H_O in a-InGaZnO4 (cooling rate 270 K/ps), charge 0, with H bonded to Zn at 1.63 Å, Zn at 2.13 Å, In at 2.16 Å, and 2.63 Å from the nearest O / r²SCAN (remark: a learned potential made the glass) / net charge on H by Bader partitioning: -0.44 e
methylated amorphous SiO2 with 2.8 × 10¹⁴ Si-CH3/cm² and 1.4 × 10¹⁴ OH/cm² (SiOCH model), bis(ethylcyclopentadienyl)ruthenium adsorbed on a full inhibitor layer of butylphosphonic acid (bound by BuPO3H2 + OH* → PC4H10O3* + H2O; 0.7 per nm²), 1.45 nm² cell / HSE06-D3(BJ)//r2SCAN+rVV10 (remark: not checked against measurements; one patch of a glass that a learned potential made; the slab may have a lower form) / E_ads of the molecule (negative = bound): -1.01 eV
amorphous Ga2O3 (a-Ga2O3), O atom (neighbours Ga at 1.86 Å (which has 4 O), Ga at 1.88 Å (4 O), Ga at 1.94 Å (6 O)), defect-free, quenched sample 2 / r²SCAN (remark: not checked against measurements; a learned potential made the glass) / O 1s BE shift (initial state only) vs. mean O BE of the defect-free film: 0.52 eV
reaction RuCp2* + O* → Ru(cyclo[CCHCHCHCH])(Cp)* + OH* on Ru(0001) / RPBE//rev-vdW-DF2 (remark: this method puts whole depositions too far uphill) / ΔE of reaction with adsorbates at infinite separation: -1.06 eV
monoclinic HfO2, Cu interstitial, charge 0, spin 1/2, about C1 symmetry, nucleus: Hf with 7 O at 2.08 to 2.30 Å and 1 Cu at 2.57 Å, 2.57 Å from the atom with the most spin / HSE06 (remark: hardly checked against measurements for such a metal; this charge is never the stable one; the orbital term is left out, and may be large; the isotropic part lacks core polarization) / isotropic component of the ¹⁷⁷Hf hyperfine tensor: 25.3 MHz / axial hyperfine constant b of hafnium-177 with A∥ = a + 2b: 8.07 MHz
OH/H-terminated Si(100)-(2×1) (one of each per dimer, all OH on the same side of the dimer row), F atom (bonded to 2 Si of the surface) of reacted NF3 (split into N (on Si) and 3 × F (on Si)), coverage 0.85 per nm² / PBEsol ΔSCF on r2SCAN+rVV10 geometries (remark: not checked against measurements; other products may be lower) / E_B(F 1s) − E_B(F 1s, F bonded to N in NF3 gas): -3.12 eV
C in place of one Mo atom in the top plane of the Mo(111) surface, C relaxes off the site / BEEF-vdW on rescaled rev-vdW-DF2 geometries (remark: the same calculation in rev-vdW-DF2 missed its lab check on pure metals) / ΔE_sub for C replacing Mo, with μ(C) = E(CH4, gas) − 2 E(H2, gas) and μ(Mo) = E(solid Mo) per atom: 1.64 eV / seg. energy (ref. like site at depth 5.2 Å, negative favors this site): -2.37 eV
bare (0001) face of alpha-phase Al2O3, etch step NF3(g) → F (on 1 Al) + NF2 (on 1 O) (NF3 breaking its N-F bond), 1.37 nm² cell / rev-vdW-DF2//r2SCAN+rVV10 (remark: not checked against measurements) / E_ads before reaction (negative = bound): -0.46 eV / ΔE_rxn (separated reactants → product): -1.76 eV
amorphous Si3N4 film surface with NH2 and NH site densities of 4.3 and 4.3 nm⁻², respectively, reaction [C5H7O2]* + Hf(NO3)4 → NO3* + [C5H7O2]Hf(NO3)3 at a full inhibitor layer of acetylacetone (enol) (bound by Hacac + NH2* → C5H7O2* + NH3; 3.4 per nm²), less one molecule per cell,, 1.16 nm² cell, gas at 10 Pa / transition-state theory on ωB97M-V//r2SCAN+rVV10 (remark: not checked against measurements; from a constrained structure, not a true saddle; its edge-sharing tetrahedra may be unusually reactive; one patch of a glass that a learned potential made; the slab has a lower form; with estimated vibrations) / log10 of the forward rate constant from the adsorbed state (s⁻¹) at 250 °C: -12.6